compound; space group; case; theory; remark; lowest stable charge [e]
monoclinic HfO2; P21/c, monoclinic; H at an interstitial site neighboring O-site N; HSE06; shallow levels aren't counted; -2